At the r2SCAN level, Dy (Im-3m) shows an imaginary part of the interband dielectric function at 0.5 eV of 19, an imaginary part of the interband dielectric function at 0.75 eV of 13, an imaginary part of the interband dielectric function at 1 eV of 13, an imaginary part of the interband dielectric function at 1.25 eV of 12, an imaginary part of the interband dielectric function at 1.5 eV of 11 and an imaginary part of the interband dielectric function at 2 eV of 13.

According to r2SCAN, tetragonal Ti₂RuZn (P4/mmm) has a 450 nm reflectance of 52 %, a 550 nm reflectance of 59 %, a 633 nm reflectance of 54 % and a 650 nm reflectance of 54 %.

According to r2SCAN, orthorhombic CuSi₃P₄ (Fmm2) has a compression modulus of 99 GPa.

At the r2SCAN level, Ba6NiPt (P-31c) shows a Ni spin moment magnitude (with SOC) of 0.16 Bohr magnetons and a total spin moment M_spin with spin–orbit coupling (SOC) of 0.21 μB per formula unit.

At the r2SCAN level, Li2CuHgF6 (P21/c) shows a b-axis electron effective mass of 40 m_e.

At the r2SCAN level, tetragonal SrRuIrP₂ (I-4m2) shows an average volume per atom of 18.7 A^3/atom.

According to r2SCAN, cubic Mg₈Rh₄B (Fd-3m) has an average volume per atom of 17.2 A^3/atom.

According to r2SCAN+rVV10 shifted to the HSE06 gap, monoclinic Li₂PuCl₈ (C2/m) has a calculated absorption onset energy minus bandgap of 0.03 eV, a photon energy hν at the 10 per micron onset of direct absorption of 3.81 eV, an α at 589 nm (direct transitions only) of 0.00 per μm and a limiting efficiency of a 0.5-micrometre-thick solar cell based on the direct absorption spectrum of 6.1 %.

According to r2SCAN+rVV10, monoclinic CrV₂Se₆ (C2/m) has a size of the V NMR quadrupolar coupling C_Q of 4.64 MHz and a highest V NQR frequency of 0.944 MHz.

According to r2SCAN, Hf3NiPt2GaAl2 (Amm2) has a bare plasma frequency ω_pl of 3.35 eV, a root mean square (RMS) electron velocity on the Fermi surface of 6.07 ×10⁵ m/s, a ρ·λ of 27.0 ×10⁻¹⁶ Ω m², a minimum plasma frequency of 0.84 eV, a plasma frequency along the direction where it is highest of 5.67 eV and a ρ_0λ along the best axis of 9.48 ×10⁻¹⁶ Ω m².

At the r2SCAN level, orthorhombic Y₂Zn (Pnma) shows an average volume per atom of 25.9 A^3/atom.

At the r2SCAN level, tetragonal Sr₁₁Re₄O₂₄ (I4₁/a) shows a volume magnetization μ_0M of 0.042 T.